At the DFT-r2SCAN level, Y2AlS [Cmcm] shows a shear modulus G of 33 GPa and a Young's modulus of 85 GPa.
According to r²SCAN+rVV10, AgTa₂Te₄ [Pm, No. 6] has a shear modulus G of 26 GPa and a Young's modulus of 69 GPa.
According to r²SCAN+rVV10, Lu₂CdSe₄ [Fd3̄m, No. 227] has a shear modulus G of 20 GPa and a Young's modulus of 55 GPa.
According to DFT-r2SCAN, CsHg₂Bi [Pnma, No. 62] has a shear modulus G of 7 GPa and a Young's modulus of 19 GPa.